First-principles data

F occupying the oxygen site in amorphous 5:1:3 In-Ga-Zn oxide, O site originally coordinated by Zn (2.10 Å) and three In (2.10, 2.12 and 2.33 Å) by HISS (remark: a learned potential made the glass; not checked against measurements; one site in one model) => Fermi level, counted upwards from the conduction band minimum, at which the ion takes two electrons and parts into a neutral O vacancy and a distant ion (charge +1) 0.35 eV
F occupying the oxygen site in amorphous 2:1:1 In-Ga-Zn oxide, original O-site coordination: Ga, Zn and In at 1.79, 1.93 and 2.08 Å, respectively by DFT-HSE06 (remark: a learned potential made the glass; not checked against measurements; one site in one model) => Fermi level, counted upwards from the conduction band minimum, at which the ion takes two electrons and parts into a neutral O vacancy and a distant ion (charge +1) 0.69 eV
F occupying the oxygen site in amorphous 2:3:1 In-Ga-Zn oxide, average over 4 sites with 1 In and 2 Ga in the first shell of the replaced oxygen by DFT-HSE06 (remark: a learned potential made the glass; not checked against measurements; some of the neutral vacancies are shallow in r2SCAN, and may ionise in a larger cell) => Fermi level, counted upwards from the conduction band minimum, at which the ion takes two electrons and parts into a neutral O vacancy and a distant ion (charge +1) 0.42 eV
F_O in a-InGaZnO4 (cooling rate 270 K/ps), where the host O had one 1.82 Å bond to Ga and two bonds to In of 2.14 and 2.32 Å by HISS (remark: a learned potential made the glass; not checked against measurements; one site in one model) => Fermi level, counted upwards from the conduction band minimum, at which the ion takes two electrons and parts into a neutral O vacancy and a distant ion (charge +1) 0.05 eV